Calculated properties

Calculations on 1T-HfSe2 monolayer, free-standing, with one top-side Se point vacancy and one Sr atom (adsorption minimum, atom coming from beneath the sheet) with r2SCAN+rVV10 (remark: this method missed its lab check) yield a height above the sheet's mid-plane of -3.30 Å.

Calculations on one Zr atom on free-standing monolayer 1T-SnS2 with one S vacancy in the upper face (at its deepest site) with r2SCAN+rVV10 (remark: a lower state that displaces an atom of the sheet isn't counted) yield a height above the sheet's mid-plane of -1.50 Å, a Bader charge of Zr of 1.80 e and a shortest Zr-Sn distance of 2.85 Å.

Calculations on one Nb adatom on free-standing monolayer h-BN carrying a single Stone-Wales defect (saddle-point geometry for through-sheet diffusion) with r2SCAN+rVV10 (remark: the atom heals the defect) yield a height above the sheet's mid-plane of 1.93 Å, a Bader charge of Nb of 0.49 e, a Hirshfeld moment of Nb of 2.67 μB, a net spin moment of 3 μB, a shortest Nb-N distance of 2.26 Å and a shortest Nb-B distance of 2.31 Å.

Calculations on one Sr atom on free-standing monolayer 1H-MoS2 with O in place of one S of the upper face (at the transition state for passing through) with r2SCAN+rVV10 yield a height above the sheet's mid-plane of -0.19 Å, a Bader charge of Sr of 1.24 e, a Hirshfeld moment of Sr of 0.00 μB, a net spin moment of 0.0 μB, a shortest Sr-O distance of 2.17 Å and a shortest Sr-Mo distance of 2.38 Å.

With r2SCAN+rVV10, we obtain for Mg adatom on free-standing 1L 1H-MoTe2 with one top-face Te atom exchanged for O (adsorption from the upper side, relaxed) (remark: this method missed its lab check) a height above the sheet's mid-plane of 3.09 Å.

With r2SCAN+rVV10, we obtain for one Mg atom on free-standing monolayer 1H-WSe2 with two neighbouring Se vacancies in the upper face (at the transition state for passing through) a height above the sheet's mid-plane of 0.13 Å, a Bader charge of Mg of 1.54 e, a Hirshfeld moment of Mg of 0.01 μB, a net spin moment of 0.0 μB, a shortest Mg-Se distance of 2.54 Å and a shortest Mg-W distance of 2.55 Å.